At the r2SCAN+D3(BJ) level, the orthorhombic InGaAlAs3 (010) surface [Imm2] (d_slab = 10.4 Å) shows an E_surf of 0.85 J/m2.
According to DFT-PBEsol, AgGaSeTe [Cm] has an electronic density of states near the Fermi level (within about 0.2 eV) of 0.414 states/eV per atom and a mean Fermi velocity ⟨v_F⟩ of 6.839 10⁵ m/s.
According to DFT-r2SCAN, Al-site Pb (site 1 of 2) in monoclinic In2Al3As5 [C2] (substituted fraction x = 1/9) has a total spin moment m_s of the cell of 0.917 μ_B and a largest local magnetic moment (spin contribution) of 0.085 μ_B.
At the rev-vdW-DF2 level, a neutral Cu interstitial in β-MgCl2 [P-3m1] (27-atom cell) shows a largest displacement of a host atom of 0.120 Å.